DFT results

SCAN+rVV10 predicts that FeV2S4 (Pm) (remark: doubtful: it includes the strain energy of another functional's geometry) has an energy of mixing from V3S4 and Fe3S4 in the P63/m structure of 18.78 meV/atom.